When gaseous ZrS2⁻ (doublet, anion of: zirconium disulfide) is calculated with ωB97X-D3(BJ), the distance from central Zr to ligand S is 2.250 Å and the ∠S–Zr–S is 120 deg. When gaseous ZrS (name: zirconium monosulfide) is calculated with ωB97X-D3(BJ) (remark: a ground state's spin is unsure), the distance between the zirconium and sulfur atoms is 2.151 Å. When gaseous Zr(SH)2⁻ (doublet, anion of: bis(sulfanyl)zirconium) is calculated with ωB97X-D3(BJ), the distance from central Zr to ligand S is 2.443 Å and the ∠S–Zr–S is 161 deg. When gaseous Zr(SH) (name: (sulfanyl)zirconium) is calculated with ωB97X-D3(BJ) (remark: a ground state's spin is unsure; the neutral has a lower form), the distance between the zirconium and sulfur atoms is 2.425 Å.